Calculated properties

the gas-phase reaction Mo2O4Cl4 → 2 MoO2Cl2
functional: rev-vdW-DF2//PBE0-D3(BJ)
remark: not checked against measurements
dissociation enthalpy (T = 298 K): 16.6 kJ/mol

wurtzite AlN (P63mc), B on Al's site next to interstitial N, charge -1
functional: r²SCAN
remark: such values missed their lab check
initial-state shift in N 1s core-electron binding energy (ΔCEBE) from its perfect-crystal value, for a single atom 0.7 Å from the defect center: -0.29 eV
initial-state shift in N 1s core-electron binding energy (ΔCEBE) from its perfect-crystal value, for a single atom 1.8 Å from the defect center: -0.78 eV
initial-state shift in N 1s core-electron binding energy (ΔCEBE) from its perfect-crystal value, for a single atom 2.0 Å from the defect center: -0.35 eV
N 1s binding-energy shift from the defect-free crystal in the initial-state approximation (average of 2 atoms 2.1 Å from the defect center): -0.18 eV
N 1s binding-energy shift from the defect-free crystal in the initial-state approximation (average of 2 atoms 3.2 Å from the defect center): -0.79 eV
N 1s binding-energy shift from the defect-free crystal in the initial-state approximation (average of 2 atoms 4.4 Å from the defect center): -0.63 eV

C2H4 adsorbed on Si-terminated CoSi2(111)
functional: RPBE//rev-vdW-DF2
remark: the same calculation in rev-vdW-DF2 missed its lab check
adsorption energy ΔE$_{ads}$ (exothermic negative): -0.10 eV
energy of formation from CH$_4$(g) and H$_2$(g): 2.32 eV

polar orthorhombic HfO$_2$ (space group Pca2_1) with 12.5% of the cations replaced by La and 6.25% by W, stress-free, one quasi-random Hf26La4W2O64 cell, uniform polarization reversal with oxygen crossing the cation planes, through Pbcm
functional: PBEsol
remark: not checked against measurements
polarisation switching barrier: 161.0 meV per formula unit
energy offset of the reversed-polarization state from the starting state, without dopant migration: -2.5 meV per formula unit
½ΔP on switching, c-axis component: 74.2 μC/cm²

formation of the O⁺ fragment ion from gaseous CH$_3$OO⁺ by neutral loss of OCH$_3$, parent molecule: methylperoxyl radical
functional: ωB97M-V//ωB97X-D3(BJ)
remark: not checked against measurements; unsure, as CCSD(T) disagrees; the ion is at best metastable
energy of dissociation at 0 K: 6.28 eV

NiAl (Pm-3m), Rh migration by the vacancy mechanism, on Al's site, paired with a vacancy of Al
functional: RPBE on r2SCAN geometries
remark: not checked against measurements; a lower, disordered structure isn't counted; an upper bound; activation energies built on it missed their lab check
migration barrier in all three dimensions: 1.99 eV
E$_{saddle}$,max (solute hops) − E$_{min}$ (solute–vacancy pair): 0.94 eV

non-crystalline In–Ga–Zn oxide with [In]:[Ga]:[Zn] = 2:1:1, O atom (bonded to 2 In and 1 Zn; 3.04 Å from the defect) at an O vacancy holding two H (charge +2; as one H on metal and a hydroxyl; the missing O was bonded to 2 Ga and 1 Zn; nearest metals Ga at 1.8 Å, Ga at 1.9 Å, Zn at 2.1 Å, Ga at 2.5 Å and Ga at 3.7 Å)
functional: LAK on r2SCAN geometries
remark: such values missed their lab check; a learned potential made the glass
¹⁷O C_Q: 5.24 MHz

clean Si(111)-2×2 with adatoms, band of the scissor of BH2 bonded to Si (one mode per cell) at the reacting site after the step BH3(g) → BH2* + H* (at an adatom and the nearest rest atom (bare Si and bare Si)), 1.5 nm² cell
functional: r2SCAN+rVV10
remark: not checked against measurements; this method's intensities are noisy on Si and Ge, and weak ones by twofold or more; the product may have lower forms
infrared band strength per cell for out-of-plane polarisation: 6.0 km/mol

bixbyite In$_2$O$_3$ (No. 206), ($\mathrm{V_{O}}$–$\mathrm{V_{In}}$) defect complex, charge 0, spin 1/2, on the In site with 6 O at a mean 2.19 Å, about C1 symmetry, nucleus: In with 6 O at 2.05 to 2.28 Å, 2.28 Å from the atom with the most spin
functional: HSE06
remark: this charge is never the stable one; the sign means little, as η is near 1
¹¹⁵In nuclear quadrupole coupling constant: 205 MHz
asymmetry parameter η: 0.98

TiN(111) covered by 2/3 ML O + 1/3 ML OH, both on the N sites that continue the bulk lattice, surface Ti atom (bonded to 3 O, and to 2 Cl of the adsorbate; 1.0 Å above the adsorbate-free surface's top heavy atom) beside reacted Cl2 (split into 2 × Cl (on Ti)), coverage 1.08 per nm²
functional: r2SCAN+rVV10
remark: an idealized termination; other products may be lower
shortest Ti-O bond distance: 1.82 Å
longest Ti–O bond: 2.23 Å
closest Ti–Cl contact distance to the adsorbate: 2.30 Å
length of the longest titanium–chlorine bond to the adsorbed species: 2.31 Å

tetragonal CdPd$_5$P (No. 123), r2SCAN structure
functional: LAK + Boltzmann transport with a constant relaxation time
remark: the same calculation in r2SCAN missed its lab check on Hall coefficients for a constant mean free path; the mean Hall coefficient's sign depends on the scattering that is assumed
normal Hall coefficient at 295 K (low field along a, negative for n-type conduction): 0.841 ×10⁻¹⁰ m³/C
ordinary Hall resistivity per unit field ρ$_H$/B at 295 K for weak B along c (negative for electron-like conduction): -1.47 ×10⁻¹⁰ m³/C
ordinary R$_H$ at 295 K (low-field limit, directional average, negative if electron-like): 0.072 ×10⁻¹⁰ m³/C

gas-phase conversion of WO$_2$Cl$_2$ to WO$_2$(NH$_2$NH)Cl via protonolysis by N$_2$H$_4$ with release of HCl
functional: ωB97X-D3(BJ)
new W–N bond length in the first product: 1.94 Å
Mayer bond index for the W-N bond formed in the first product: 1.28
Hirshfeld stockholder charge on the first product's tungsten atom: 0.74 e
newly formed H–Cl bond distance in product 2: 1.28 Å
H-Cl Mayer BO (bond formed, product 2): 0.99

CH$_2$CH(ads) → CH$_2$C(ads) + H(ads) on Al-terminated Al$_3$Ta(110)
functional: RPBE//rev-vdW-DF2
activation energy from the adsorbed reactant: 1.00 eV

RhAl (CsCl prototype), Σ3 (111)[1$\bar{1}$0] symmetric tilt grain boundary, Cl on Al site, one solute atom per 0.61 nm²
functional: PBEsol
remark: not checked against measurements
energy of the solute at its most stable segregation site minus that on a substitutional site in bulk RhAl: -1.33 eV

Sr-site-substituted SrTiO$_3$ in the perovskite structure (3 Ba per 4 f.u.), lowest arrangement found, (001) film at -3% biaxial strain, space group P4mm, pseudocubic axes a ≤ b
functional: PBEsol
remark: not checked against measurements; for one orientation of the dopants; the cell is polar, so this may be a frozen ferroelectric's response; omits the quantum motion that keeps real SrTiO3 non-polar; includes local shifts around the defects
point-charge polarization with formal ionic charges: 32.9 μC/cm²

O3 adsorbed on W(110), with half a layer of O in threefold hollows (2×1), coverage 0.88 per nm², reacted: split into 3 × O (on W), 2 O-O bonds opened
functional: vdW-DF2
shortest O(adsorbate)-W(surface) bond length: 2.03 Å

GaN, $\mathrm{N_{i}}$, charge +1, Cs symmetry
functional: r²SCAN
N-N bond distance at the defect site: 1.265 Å
total magnetic moment (spin contribution): 2 μ_B

cubic Al (No. 225), in uniaxial strain normal to (100), lateral lattice held
functional: RPBE
remark: past the first instability in r2SCAN
σ$_{true}$ (tension, ε = 42%): 11.3 GPa

GaAs, ($\mathrm{V_{Ga}}$–$\mathrm{B_{Ga}}$) defect complex, in the lowest form on its migration path
functional: HSE06
remark: the same calculation in r2SCAN missed its lab check
relaxation volume (charge state -3, electron reservoir at the VBM): -34.2 Å³
relaxation volume of the defect with charge -3, electron chemical potential at the CBM: -90.4 Å³

gas-phase reaction [ZnMe(OtBu)]2 → 2 ZnMe(OtBu)
functional: a collision-limit estimate on CCSD(T)//PBE0-D3(BJ)
remark: not checked against measurements
maximum possible log10 k∞ at 200 °C, k∞ in s⁻¹: 0.2
maximum possible log10 k∞ at 300 °C, k∞ in s⁻¹: 3.6
maximum possible log10 k∞ at 400 °C, k∞ in s⁻¹: 6.0

electron-induced heterolysis HNCO → CO⁺ + NH⁻ in the gas phase, parent molecule: isocyanic acid
functional: r2SCAN-D4//ωB97X-D3(BJ)
remark: not checked against measurements
0 K thermochemical limit for the reaction: 17.60 eV

freestanding (100)-oriented ZrO$_2$ thin film 6 cation layers thick, cut from the ferroelectric orthorhombic Pca2_1 phase, polar axis c, 1×2 cell, bare, doped with 2 Gd for Zr and 1 O vacancy per 51 Å² cell, dopants in the second cation layer
functional: r2SCAN+rVV10
remark: this method missed its lab check; the doped film is only metastable; the doped film is only metastable with the dopants in the middle
segregation energy relative to the film center (negative if favorable): -0.149 eV per Gd

gaseous ZrCl(OMe), name: chloro(methoxo)zirconium
functional: PBE0-D3(BJ)//ωB97X-D3(BJ)
remark: the singlet is spin-contaminated, so the true gap may differ much; a ground state's spin is unsure
ΔE$_{elec}$(singlet − triplet): 0.13 eV

isolated Pt atom on suspended defect-free single-layer 2H-MoS$_2$, strained 4% biaxially in tension
functional: r2SCAN+rVV10
remark: not checked against measurements; assumes that the spin changes freely
penetration barrier through the sheet from the landing site: 1.99 eV

O-covered Ir(111) (0.25 ML, fcc sites, 2×2), surface Ir atom (bonded to 9 Ir, and to C of the adsorbate; 1.0 Å below the adsorbate-free surface's top heavy atom) beside intact adsorbed dicobalt hexacarbonyl tert-butylacetylene, coverage 0.98 per nm²
functional: r2SCAN ΔSCF on r2SCAN+rVV10 geometries
remark: its lab check passed, but had no case like this; at best metastable, as a reacted form is lower
Ir 4f7/2 core-level binding energy relative to E$_F$ (calibrated against one experimental peak): 60.47 eV
Ir 4f7/2 BE shift from the substrate signal: -0.34 eV
ΔBE_initial(Ir 4f7/2) vs. substrate peak: -0.52 eV
relaxation contribution to the Ir 4f7/2 chemical shift with respect to the substrate peak: 0.18 eV

hexagonal WC (No. 187), freestanding (11$\bar{2}$0) thin film (t = 0.73 nm), 5 atomic layers, 300 K, current along [0001]
functional: PBEsol on rescaled r2SCAN geometries
remark: not checked against measurements; functionals differ widely on its moments
width-normalized ballistic conductance: 5.68 G₀/nm
ballistic electrical conductance divided by cross-section area: 0.606 ×10¹⁵ S/m²
(G$_{bal}$/A)/(G$_{bal}$/A)_bulk: 2.47
conductivity relative to bulk at the same constant relaxation time: 1.81

amorphous InGaZnO$_4$ generated with a cooling rate of 270 K/ps, Zn atom (neighbours O at 1.92, 1.97 and 1.98 Å; nearest metal Zn at 2.82 Å; 2.09 Å from the defect) at an O vacancy (charge +1; the missing O was bonded to 1 In, 1 Ga and 2 Zn; nearest metals Ga at 1.6 Å, Zn at 2.1 Å, In at 2.3 Å, Zn at 2.7 Å and Ga at 3.4 Å)
functional: HSE06 on r2SCAN geometries
remark: not checked against measurements; a learned potential made the glass; the structure isn't a minimum in HSE06; the isotropic part lacks core polarization; this form is never the stable one in HSE06
isotropic ⁶⁷Zn hyperfine coupling constant: 106 MHz
⁶⁷Zn hyperfine principal value (smallest in magnitude): 98.0 MHz
⁶⁷Zn hyperfine principal value (intermediate in magnitude): 99.0 MHz
largest-magnitude ⁶⁷Zn A-tensor principal component: 120 MHz

adsorbed CH$_2$CHCHCH$_2$ on Rh(111)
functional: rev-vdW-DF2
remark: this method missed its lab check on binding energies
ΔG of adsorption at 200 °C and a pressure of 10 Pa, harmonic adsorbate model: -0.95 eV
ΔG of adsorption at 300 °C and a pressure of 10 Pa, harmonic adsorbate model: -0.68 eV
ΔG of adsorption at 400 °C and a pressure of 10 Pa, harmonic adsorbate model: -0.40 eV

Cu atom inserted into amorphous Y$_2$Si$_2$O$_7$, charge 0, mean over cells' lowest sites
functional: PBEsol on r2SCAN geometries
remark: not checked against measurements; a learned potential made the glass
E$_{sol}$ vs. bulk Cu: 2.83 eV
E$_{sol}$ (ref. free Cu atom): -1.25 eV

a-InGaO (In:Ga = 1:2), Ga atom (neighbours O at 1.80, 1.82, 1.91 and 2.06 Å; H at 1.94 Å; nearest metal Ga at 2.85 Å; 1.85 Å from the defect) at an O vacancy holding two H (charge +1; as H2; the missing O was bonded to 4 Ga; nearest metals Ga at 1.9 Å, Ga at 2.2 Å, Ga at 2.3 Å, Ga at 2.3 Å and Ga at 3.3 Å)
functional: r²SCAN
remark: a learned potential made the glass; this form is never the stable one in HSE06
s-projected atomic spin population (PAW sphere): 0.009 electrons
on-site p spin magnetisation within the PAW radius: 0.021 electrons
spin-up minus spin-down d occupation in the atom's PAW sphere: 0.009 electrons

Mo(321): cyclo[C(CH$_2$CH$_3$)CH$_2$CH$_2$CH$_2$CH$_2$CH]* → cyclo[C(CH$_2$CH$_3$)CH$_2$CH$_2$CH$_2$CHCH]* + H*
functional: harmonic transition-state theory on optB88-vdW//rev-vdW-DF2
remark: the same calculation in rev-vdW-DF2 missed its lab check on barriers
log10 of the forward rate constant in s⁻¹ at 200 °C: 11.2
log10 of the forward rate constant in s⁻¹ at 300 °C: 11.6
log10 of the forward rate constant in s⁻¹ at 400 °C: 11.9
log10 k$_b$ (s⁻¹ per site, unit coverages) at 300 °C: 3.1
reactive sticking coefficient at 300 °C (log10): 0.0

amorphous SiO2 on amorphous InGaZnO4, O atom (bonded to 1 Si at 1.63 Å and 2 In at 2.21 to 2.31 Å; 0.5 Å into the amorphous InGaZnO4 from the interface) in a stack
functional: HSE06
remark: one small model of the interface
ground-state IAO charge of O: -0.89 e